crystal; space group; method; result
Gd1 In3 Pd1 Pt2 Y2; Amm2; r2SCAN; DOS(E_F) (with SOC) 0.59 per eV per atom
La2 Sn2 Sr1; P4/mbm; r2SCAN; "unscreened Drude ħω_p 1.44 eV; minimum principal-axis bare plasma energy ħω_p,min 1.02 eV; lowest plasmon frequency 11.87 eV; solar absorptance of an opaque sample 49 %; VLT (10 nm film) 26 %; width of the hyperbolic region 0.00 eV"
Cl3 Eu1 Rb1; R3c; r2SCAN+rVV10; "E_hull 53 meV/atom; E_coh per atom 4.02 eV per atom; density ρ 3.46 g/cm³"
Ag1 F6 K1 Pt1; P-31c; r2SCAN; "2p orbital population per F atom (occupied states) 5.6; centroid of the occupied F 2p PDOS (E_VBM = 0) -3.78 eV"
Au1 Ba1 Ge1; P63/mmc; r2SCAN; DOS at the Fermi level 0.77 per eV per atom
As1 Ba8 Pt3; R-3m; r2SCAN+rVV10; number of interstitial electrons per formula unit 0.07
Hg1 K4 P2; R-3m; r2SCAN+rVV10; "K/G 2.11; longitudinal speed of sound 3.33 km s⁻¹; transverse sound velocity 1.79 km s⁻¹; average sound velocity 2.00 km s⁻¹; characteristic Debye temperature Θ 182 K; κ_ph,min 0.36 W m-1 K-1"
At1 Lu1 Te1; Pmmn; r2SCAN+rVV10; cell volume per atom 37.5 Å3/atom